[optB88-vdW] CsF4TlZn in I4mm, [001] axis strained by +3%, remaining dimensions unchanged: E(ε) − E(0) = 2.402 meV/atom, uniaxial stress (+ tensile, − compressive) = 1.352 GPa